Computed values

Within r²SCAN (our DFT code, on a learned potential's structure), the Σ5 coincidence-site-lattice (100) twist boundary in copper is found to have a specific resistance γ_R of 0.1588 fΩ m². substitutional Se on Si site 2, coordinated by 4 Ti and 2 Si, on the film side of the interface between Si and amorphous Ti0.50Si0.50 (wide sample 3) was studied in a tunnelling model on HSE06 + SOC, where its decimal logarithm of the specific contact resistivity in ohm cm² equals -9.27. oxygen on Ir(111) at -1.3% strain was studied in the mean of r²SCAN and BEEF-vdW, where its E_ads(O) at 1/4 ML equals -1.51 eV, its energy of adsorption of additional oxygen from 1/4 up to 1/2 monolayer coverage equals -1.22 eV, its energy of adsorption of additional oxygen from 1/2 up to 1 monolayer coverage equals -0.108 eV, its work function change at 1/4 ML equals 0.29 eV, its O–surface stretching frequency at 1/4 ML equals 504 cm-1 and its energy to exchange the top two layers with adsorbed oxygen equals 0.00 eV/atom. Within r²SCAN (our DFT code, relaxing), W Σ3(112) with Si_W at the tight GB site (2× cell) is found to have a per-defect segregation energy of -0.416 eV, a specific grain-boundary energy of 0.547 J/m², a grain boundary expansion of 0.620 Å and a specific resistance γ_R of 1.578 fΩ m². Within HSE06, P migration along the Si¹⁺–O–Si²⁺ path at a rough Si(001)/SiO2 interface (across 19, Si–O–Si bond angle 146°) is found to have a formation energy with respect to the atom in crystalline silicon of 2.50 eV, a total-energy change for the migration step of 0.536 eV and an activation energy for migration of 0.579 eV. Within ωB97M-V (PySCF, def2-TZVPD), H3C–SiH3 bond insertion by CF(OH) is found to have an insertion barrier height of 106.31 kJ/mol, a ΔE of reaction of -165.29 kJ/mol and a S–T gap of the attacking species of 249.87 kJ/mol. Within r²SCAN (VASP, relaxed, force limit: 0.01), Al_Si at the a-Ti0.50Si0.50/Si contact (plane 4, site 1, 4 Si neighbours, sample 11) is found to have a bulk-to-site segregation energy of -0.87 eV, a change in electron Schottky barrier height of 0.482 eV and an added volume ΔV from the dopant of 2.06 Å^3. Within PET-MAD (a learned potential), O hopping along O-Si⁴⁺-O in amorphous SiO2, model B (around 30: Si-O-Si 128° and 138°) at +8.0% strain is found to have a total-energy change for the migration step of -2.82 eV and an activation energy for migration of 1.18 eV. Ge migration along the O–Si⁴⁺–O path in a-SiO2 containing an oxygen vacancy (around site 9, Si–O–Si angles 118° and 126°) was studied in HSE06, where its formation energy with respect to the atom in crystalline silicon equals 6.75 eV, its total-energy change for the migration step equals -1.31 eV and its activation energy for migration equals 0 eV. Within r²SCAN (our DFT code, on VASP's structure), B_Si at the a-Ti0.50Si0.50/Si contact (plane 3, site 1, 4 Si neighbours, sample 26) is found to have a bulk-to-site segregation energy of -0.904 eV and a change in electron Schottky barrier height of 0.326 eV. Within HSE06 (VASP, on a learned potential's structure, mesh: 2), Si migration along C–O–Si⁴⁺ at the Si(001)/SiO2 interface (C substituting for Si²⁺, model A, crossing 19, ∠Si–O–Si = 144°) is found to have a formation energy with respect to the atom in crystalline silicon of 1.29 eV and a total-energy change for the migration step of 2.18 eV. a Σ = 9 (221) CSL boundary in copper containing C interstitials at sites 1 and 3, O in place of the loosely packed host atom and S in place of the tightly packed one was studied in PET-MAD (a learned potential), where its per-defect segregation energy equals -0.453 eV, its specific grain-boundary energy equals -0.639 J/m² and its grain boundary expansion equals 2.27 Å.